Simulation summary

crystal  case  theory  remark  mean barrier for the wall to move one step, held flat (with oxygen staying in its cation tetrahedron) [mJ/m²]
180° domain wall on (010) in polar orthorhombic (Pca21) Hf0.964Si0.036O2  with the tetragonal pattern reversed and the polar layers in register, which is locally Pbca, one random arrangement of 168 sites  PBEsol on r²SCAN+rVV10 geometries  not checked against measurements  461